Calculated properties

| crystal | system | functional | remark | result |
|---|---|---|---|---|
| hydroxylated wurtzite-phase ZnO(10-10) carrying 3.0 terminal and 3.0 bridging OH with 3.0 co-adsorbed H₂O per nm² | Hf atom (in C9H24HfN3; bonded to 3 N, and to 2 O of the surface) of the adsorbed product of the step O-H* + Hf(NEtMe)4 → O-Hf(NEtMe)3* + HNEtMe, θ = 0.75 nm⁻² | r2SCAN+rVV10 | the product may have lower forms | shortest bond length Hf-N 2.03 Å; longest bond length Hf-N 2.08 Å; shortest bond length Hf-O (to the surface) 2.11 Å; longest bond length Hf-O (to the surface) 2.21 Å; height above the adsorbate-free surface's top heavy atom 1.7 Å |
| hydroxylated monoclinic ZrO₂ (001) facet with 7.5 μ-OH groups per nm² | Hf atom (in C6H18HfN3; bonded to 3 N, and to 3 O of the surface) of the adsorbed product of the step O-H* + Hf(NMe2)4 → O-Hf(NMe2)3* + HNMe2, θ = 0.93 nm⁻² | r2SCAN+rVV10 | the product may have lower forms | shortest bond length Hf-N 2.06 Å; longest bond length Hf-N 2.18 Å; shortest bond length Hf-O (to the surface) 2.14 Å; longest bond length Hf-O (to the surface) 2.24 Å; height above the adsorbate-free surface's top heavy atom 1.1 Å |
| clean Cu₂O(111) surface | Hf atom (bonded to 3 N and 5 C, and to O of the surface) of intact adsorbed HfCp(NMe2)3, θ = 0.81 nm⁻² | r2SCAN+rVV10 | another termination may be more stable; the surface is metastable, as it has a lower form; partly dissociated, with a bond stretched by over 18% | shortest bond length Hf-N 2.05 Å; longest bond length Hf-N 2.45 Å; shortest bond length Hf-C 2.49 Å; longest bond length Hf-C 2.56 Å; bond length Hf-O (to the surface) 2.09 Å; height above the adsorbate-free surface's top heavy atom 2.1 Å |
| β-Si₃N₄ (0001) with surface densities of 6.0 nm⁻² for NH₂ and 6.0 nm⁻² for NH | Hf atom (in a molecule with no bond to the surface; bonded to 4 N) of intact adsorbed Hf(NMe2)4, θ = 0.67 nm⁻² | r2SCAN+rVV10 | - | shortest bond length Hf-N 2.03 Å; longest bond length Hf-N 2.05 Å; height above the adsorbate-free surface's top heavy atom 3.6 Å |